Simulation summary

formula  symmetry  system  theory  result
Mg2CdZn2O5  I-4m2  lanthanum-on-magnesium substitution, substitution level 1/10  r2SCAN  cell length a 3.326 Å; unit cell dimension c 23.43 Å; mean dopant-site bond length (CN = 4) 2.281 Å; volume change per atom 2.869 %
Rh3In4  R-3m  -  r2SCAN  cell length a 4.506 Å; unit cell dimension c 21.86 Å
BaPb2C2O6F2  R-3m  copper-on-lead substitution, substitution level 1/8  r²SCAN+D3(BJ)  cell length a 5.119 Å; unit cell dimension c 23.49 Å; average distance from the impurity site to its closest neighbour 1.985 Å; volume change per atom -0.388 %
FeCoPt2  Cm  -  PBEsol  cell length a 8.850 Å; b-axis length 2.680 Å; unit cell dimension c 4.563 Å
Ti7Sn4  C2/m  -  r2SCAN  cell length a 9.875 Å; b-axis length 5.700 Å; unit cell dimension c 8.101 Å
MgTaN2  I41/amd  oxygen-on-nitrogen substitution, substitution level 1/16  r2SCAN  cell length a 4.295 Å; unit cell dimension c 8.834 Å; mean dopant-site bond length (CN = 6) 2.220 Å; volume change per atom 0.210 %
NaBa3Ru2O9  P-3m1  -  r2SCAN  cell length a 5.743 Å; unit cell dimension c 7.101 Å
V2TaMoS8  P-6m2  I substituting for S (site 4 of 4), 1 in 24  rVV10  cell length a 3.265 Å; unit cell dimension c 24.78 Å; mean dopant-site bond length (CN = 3) 2.870 Å; volume change per atom 2.092 %